DFT results

We ran r2SCAN on r2SCAN+rVV10 geometries on an N atom (bonded to 2 C and Ta, and to Si of the surface; one of 2 alike) of intact adsorbed Ta(NMe2)5 on dried non-crystalline SiO2 with strained, surface-exposed Si and free OH at an areal density of 1.4 nm⁻² (coverage 0.69 per nm²) (remark: one small patch, and a learned potential made the glass; the surface is metastable, as it has a lower form; at best metastable, as a reacted form is lower) and found that its Bader effective charge of nitrogen in the ground state is -1.38 e, its Bader charge on core-ionised N, counting the hole's positive charge is -1.26 e, its gain in QTAIM electron population of the adsorbate due to the core hole (exaggerates the charge transfer) is 0.13 and its max–min spread in initial-state N 1s chemical shifts among like atoms is 0.08 eV.
We ran harmonic transition-state theory on RPBE//rev-vdW-DF2 on the reaction Ir(EtCp)(cod)* → Ir(EtCp)* + cod* on Ir(211) precovered with 7.7 O per nm² (1.82 nm² cell, cod: 1,5-cyclooctadiene) (remark: may be too fast, as any rise to the separated fragments isn't counted) and found that its log10(kf/s⁻¹) at 200 °C is -3.6, its log10(kf/s⁻¹) at 300 °C is -0.5 and its log10(kf/s⁻¹) at 400 °C is 1.6.
We ran PBEsol on HSE06 geometries on a complex of an aluminum substitutional on silicon and a vanadium substitutional on silicon in 4H-SiC (P63mc, #186) (4H polytype, charge -1, spin 1/2, on the hexagonal site of Si and the quasi-cubic site of Si, about Cs symmetry, nucleus: V with 4 C at 1.92 to 1.98 Å, part of the defect and with the most spin) and found that its net spin within the atom's Voronoi cell is 0.905 electrons.
We ran dielectric-dependent range-separated hybrid r2SCAN on the V_S–W_Hf defect complex in free-standing 1L 1T-HfS2 (remark: an unsure charge correction; such values missed their lab check) and found that its (-1/-2) thermodynamic transition level above the valence band edge is 3.14 eV, its (-1/-2) thermodynamic transition level below the conduction band edge is -0.08 eV and its ε(-1/-2) vs. vacuum is -4.36 eV.
We ran HSE06 on r2SCAN geometries on an extra Ag atom in organosilicate glass (SiCOH) with one methyl group to each Si (charge +1, mean over cells) (remark: not checked against measurements; the glass is a bond-switching model; a lower path may be missing) and found that its barrier for 10 Å migration out of its deepest site is 0.65 eV.
We ran r2SCAN on r2SCAN+rVV10 geometries on an F atom (in F5Mo; bonded to Mo; one of 3 alike) of reacted MoF6 (split into F5MoO (with O from the slab, on Zn) and F (on Zn)) on fluorinated wurtzite ZnO(10-10) with 11.9 F per nm² (coverage 0.75 per nm²) (remark: the surface is metastable, as it has a lower form; other products may be lower; less sure, as electrons probably drifted into a level that the hole pulls down) and found that its Bader charge on core-ionised F, counting the hole's positive charge is 0.07 e and its gain in QTAIM electron population of the adsorbate due to the core hole (exaggerates the charge transfer) is 0.33.
When a shorted capacitor of polar (Pca21) Hf0.5Zr0.5O2 (001) between W(110) electrodes (8 cation planes thick, ordered alloy, bcc W strained to fit the film, abrupt single-domain model, polarization counted from cubic fluorite, with 1/2 O added and 1/2 H added for each outermost cation at its top interface) is calculated with LDA on r2SCAN+rVV10 geometries (remark: not checked against measurements), the interface-averaged electron Schottky barrier in the up-polarized state minus that in the down-polarized state is -0.17 eV.
We ran RPBE on a Ge dangling bond (backed by two Ge and one Si) near the interface of SiO2 on relaxed Si0.25Ge0.75(001) (0.5 Å into the Si0.25Ge0.75 from interface 2, total charge 0, reaction: Ge• + H2 → Ge-H + H) (remark: one path at one site in one model; the same calculation in HSE06 missed its lab check) and found that its reaction energy for infinitely separated reactants and products is 1.61 eV.
When La on Hf's site next to W on Hf's site in monoclinic HfO2 (P21/c) (charge 0, spin 1/2, about C1 symmetry, nucleus: La with 7 O at 2.25 to 2.44 Å, part of the defect, 3.36 Å from the atom with the most spin) is calculated with DFT-HSE06 (remark: hardly checked against measurements for such a metal; the isotropic part lacks core polarization), the isotropic HFCC for lanthanum-139 is 14.1 MHz and the b(¹³⁹La) (A∥ = a_iso + 2b) is 1.36 MHz.
When defect complex of an oxygen vacancy and an added hydrogen atom near the a-La2O3/a-SiO2 heterointerface (2.4 Å into the amorphous La2O3 from interface 1) is calculated with DFT-r2SCAN (remark: one site in one model; the glass itself may hold the carrier; the same calculation in HSE06 missed its lab check), the E(+1/0) − EV, with EV of amorphous La2O3 is 3.29 eV.
When a Zn atom (bonded to 4 O at 1.95 to 2.11 Å) in amorphous In-Zn oxide (In:Zn = 1:5) (defect-free, quenched sample 4) is calculated with r2SCAN with semicore states (remark: such values missed their lab check; a learned potential made the glass), the ⁶⁷Zn NQCC (C_Q) is 31.4 MHz.
When the reaction CH3CHCH2* → CH2CHCH2* + H* on Al/Co-terminated CoAl(110) precovered with 6.6 AlCl per nm² (0.91 nm² cell) is calculated with harmonic transition-state theory on rev-vdW-DF2 (remark: this method missed its lab check on clean surfaces' barriers; an adsorbed state may be short-lived; the layer rearranges into a higher form than its reference, and a lower one may exist), the lg(k_rev/s⁻¹) at 300 °C, site-normalised, unit coverages is 2.7.